Relaxed structures from a DFT study of the gas-phase insertion SiH2I2 + SiHCl → SiH2ISiHClI

They can include metastable forms and fragments. Learned potentials proposed many of the starting structures.

A free molecule (1 Cl, 3 H, 2 I and 2 Si atoms, singlet), relaxed in ωB97X-D3(BJ):
8
pbc="F F F"
Cl -0.319 2.561 -0.907
Si 0.518 0.697 -0.727
H 1.968 0.862 -0.495
I 0.204 -0.549 -2.766
Si -0.56 -0.477 0.95
H -0.505 0.222 2.256
H -1.963 -0.755 0.567
I 0.658 -2.561 1.122

The reactants' complex (1 Cl, 3 H, 2 I and 2 Si atoms, singlet), relaxed in ωB97X-D3(BJ):
8
pbc="F F F"
I -0.194 1.105 1.654
Si -0.066 0.825 -0.771
H -1.43 0.551 -1.25
H 0.934 -0.216 -1.045
I 0.677 2.921 -1.707
Si -0.515 -1.685 1.672
H -0.918 -1.413 0.218
Cl 1.512 -2.089 1.229

The reactants' complex (1 Cl, 3 H, 2 I and 2 Si atoms, singlet), relaxed in ωB97X-D3(BJ):
8
pbc="F F F"
I 0.024 1.103 1.427
Si 0.387 0.87 -0.982
H -0.925 0.917 -1.641
H 1.168 -0.36 -1.184
I 1.695 2.765 -1.715
Si -1.014 -1.398 0.685
H -1.874 -1.33 1.929
Cl 0.538 -2.567 1.481
